Computed values

PBEsol predicts that polar orthorhombic (Pca21) Hf₀.₂₅Zr₀.₇₅O₂ with Mg on 6.25% of the cation sites and compensating vacancies on 3.12% of the O sites (at zero stress, single quasirandom Zr₂₃Hf₇Mg₂O₆₂ supercell without domain walls, tensor axes: 1 long axis, 3 along P (P = 0 in fluorite)) (remark: not checked against measurements) has a piezoelectric constant e33 of -0.75 C/m², a piezoelectric constant e31 of -0.56 C/m², a piezoelectric constant e32 of -1.13 C/m², a piezoelectric constant e15 of 0.00 C/m² and a piezoelectric constant e24 of 0.75 C/m².

LDA gives La-doped polar orthorhombic HfO₂ (Pca2₁) with La on 6.25% of cation sites, compensating vacancies on 1.56% of O sites, and the dopants filling adjacent cation planes normal to b in turn (fully relaxed (zero stress), Hf₃₀La₂O₆₃ supercell, single ferroelectric domain, Voigt axes 1 ∥ long lattice vector and 3 ∥ P counted from fluorite) (remark: not checked against measurements) a piezoelectric constant e33 of -1.84 C/m², a piezoelectric constant e31 of -1.53 C/m², a piezoelectric constant e32 of -1.42 C/m², a piezoelectric constant e15 of -0.26 C/m² and a piezoelectric constant e24 of 0.68 C/m².

LDA gives w-Zn₀.₆₇Mg₀.₃₃O with 4.17% La and 2.08% compensating vacancies on the cation sublattice (fully relaxed, single Zn₂₉Mg₁₆La₂O₄₈ SQS, single domain) (remark: not checked against measurements) a piezoelectric constant e33 of 1.66 C/m², a piezoelectric constant e31 of -0.45 C/m², a piezoelectric constant e15 of -0.44 C/m² and a piezoelectric constant e31,f of a clamped film of -1.37 C/m².

PBEsol gives polar orthorhombic (Pca21) HfO₂ with Mg on 3.12% of the cation sites and W on 3.12% of the cation sites (at zero stress, single quasirandom Hf₃₀MgWO₆₄ supercell without domain walls, tensor axes: 1 long axis, 3 along P (P = 0 in fluorite)) (remark: not checked against measurements) a piezoelectric constant e33 of -1.36 C/m², a piezoelectric constant e31 of -1.85 C/m², a piezoelectric constant e32 of -1.44 C/m², a piezoelectric constant e15 of -0.28 C/m² and a piezoelectric constant e24 of 0.67 C/m².

PBEsol predicts that polar orthorhombic (Pca21) HfO2 with Sr on 6.25% of the cation sites and Mo on 6.25% of the cation sites (stress-free, one quasi-random Hf28Sr2Mo2O64 cell, single domain, axis 1 the long one and 3 along the polarization as counted from fluorite) (remark: not checked against measurements) has a piezoelectric constant e33 of -1.69 C/m², a piezoelectric constant e31 of -2.37 C/m², a piezoelectric constant e32 of -1.69 C/m², a piezoelectric constant e15 of -0.29 C/m² and a piezoelectric constant e24 of 0.73 C/m².

LDA predicts that polar orthorhombic (Pca21) ZrO₂ with Sr on 6.25% of the cation sites and W on 6.25% of the cation sites (at zero stress, single quasirandom Zr₂₈Sr₂W₂O₆₄ supercell without domain walls, tensor axes: 1 long axis, 3 along P (P = 0 in fluorite)) (remark: not checked against measurements) has a piezoelectric constant e33 of -2.02 C/m², a piezoelectric constant e31 of -1.48 C/m², a piezoelectric constant e32 of -1.66 C/m², a piezoelectric constant e15 of -0.15 C/m² and a piezoelectric constant e24 of 0.86 C/m².

r²SCAN+rVV10 predicts that polar orthorhombic (Pca21) HfO₂ with Sc on 9.38% of the cation sites and V on 9.38% of the cation sites (at zero stress, single quasirandom Hf₂₆Sc₃V₃O₆₄ supercell without domain walls, tensor axes: 1 long axis, 3 along P (P = 0 in fluorite)) (remark: not checked against measurements; functionals disagree widely) has a piezoelectric constant e33 of -1.85 C/m².

HSE06 gives cation–anion codoped Pca2₁ ZrO₂ (Y on 6.25% of cation sites, Cl on 3.12% of anion sites) (at zero stress, single quasirandom Zr₃₀Y₂O₆₂Cl₂ supercell without domain walls, tensor axes: 1 long axis, 3 along P (P = 0 in fluorite)) (remark: not checked against measurements) a piezoelectric constant e33 of -1.86 C/m², a piezoelectric constant e31 of -2.29 C/m², a piezoelectric constant e32 of -2.09 C/m², a piezoelectric constant e15 of -0.37 C/m² and a piezoelectric constant e24 of 0.56 C/m².

HSE06 gives cation–anion codoped Pca2₁ Hf₀.₅Zr₀.₅O₂ (Sc on 3.12% of cation sites, F on 1.56% of anion sites) (at zero stress, single quasirandom Zr₁₆Hf₁₅ScO₆₃F supercell without domain walls, tensor axes: 1 long axis, 3 along P (P = 0 in fluorite)) (remark: not checked against measurements) a piezoelectric constant e33 of -1.29 C/m², a piezoelectric constant e31 of -1.90 C/m², a piezoelectric constant e32 of -1.56 C/m², a piezoelectric constant e15 of -0.33 C/m² and a piezoelectric constant e24 of 0.56 C/m².

LDA predicts that cation–anion codoped Pca2₁ HfO₂ (La on 12.5% of cation sites, F on 6.25% of anion sites) (at zero stress, single quasirandom Hf₂₈La₄O₆₀F₄ supercell without domain walls, tensor axes: 1 long axis, 3 along P (P = 0 in fluorite)) (remark: not checked against measurements) has a piezoelectric constant e33 of -1.14 C/m², a piezoelectric constant e31 of -1.11 C/m², a piezoelectric constant e32 of -1.00 C/m², a piezoelectric constant e15 of -0.07 C/m² and a piezoelectric constant e24 of 0.61 C/m².

r2SCAN gives polar orthorhombic (Pca21) ZrO2 with Al on 3.12% of the cation sites and V on 3.12% of the cation sites (stress-free, one quasi-random Zr30AlVO64 cell, single domain, axis 1 the long one and 3 along the polarization as counted from fluorite) (remark: not checked against measurements) a piezoelectric constant e33 of -1.74 C/m², a piezoelectric constant e31 of -2.64 C/m², a piezoelectric constant e32 of -2.07 C/m², a piezoelectric constant e15 of -0.54 C/m² and a piezoelectric constant e24 of 0.96 C/m².

HSE06 predicts that polar orthorhombic (Pca21) HfO₂ with Si on 3.12% of the cation sites and Ce on 3.12% of the cation sites (at zero stress, single quasirandom Hf₃₀SiCeO₆₄ supercell without domain walls, tensor axes: 1 long axis, 3 along P (P = 0 in fluorite)) (remark: not checked against measurements) has a piezoelectric constant e33 of -1.44 C/m², a piezoelectric constant e31 of -2.16 C/m², a piezoelectric constant e32 of -1.28 C/m², a piezoelectric constant e15 of -0.42 C/m² and a piezoelectric constant e24 of 1.31 C/m².

r²SCAN+rVV10 gives polar orthorhombic (Pca21) HfO2 with Al on 6.25% of the cation sites, Gd on 6.25% of the cation sites and compensating vacancies on 3.12% of the O sites (stress-free, one quasi-random Hf28Al2Gd2O62 cell, single domain, axis 1 the long one and 3 along the polarization as counted from fluorite) (remark: not checked against measurements; the polar phase is strongly distorted; functionals disagree widely) a piezoelectric constant e33 of -0.39 C/m².

PBEsol gives polar orthorhombic (Pca21) Hf0.25Zr0.75O2 with Sr on 6.25% of the cation sites and compensating vacancies on 3.12% of the O sites (stress-free, one quasi-random Zr23Hf7Sr2O62 cell, single domain, axis 1 the long one and 3 along the polarization as counted from fluorite) (remark: not checked against measurements) a piezoelectric constant e33 of -1.41 C/m², a piezoelectric constant e31 of -1.15 C/m², a piezoelectric constant e32 of -1.83 C/m², a piezoelectric constant e15 of -0.28 C/m² and a piezoelectric constant e24 of 0.58 C/m².

PBEsol gives cation–anion codoped Pca2₁ Hf₀.₅Zr₀.₅O₂ (La on 3.12% of cation sites, H on 1.56% of anion sites) (at zero stress, single quasirandom Zr₁₆Hf₁₅LaO₆₃H supercell without domain walls, tensor axes: 1 long axis, 3 along P (P = 0 in fluorite)) (remark: not checked against measurements) a piezoelectric constant e33 of -1.46 C/m², a piezoelectric constant e31 of -1.55 C/m², a piezoelectric constant e32 of -1.55 C/m², a piezoelectric constant e15 of -0.25 C/m² and a piezoelectric constant e24 of 0.69 C/m².

r²SCAN+rVV10 gives wurtzite GaN with Sr on 16.7% of the cation sites and Sn on 16.7% of the cation sites (stress-free, one quasi-random Ga32Sr8Sn8N48 cell, single domain) (remark: not checked against measurements; the gap is narrow, which makes responses unsure; linear only in small strains; functionals disagree widely) a piezoelectric constant e33 of 0.32 C/m².